Calculated properties

When monoclinic Al2 B1 In1 N4 (Pm) is calculated with PBE, the mean bond length between the In site and its 4 nearest neighbours is 2.090 Å.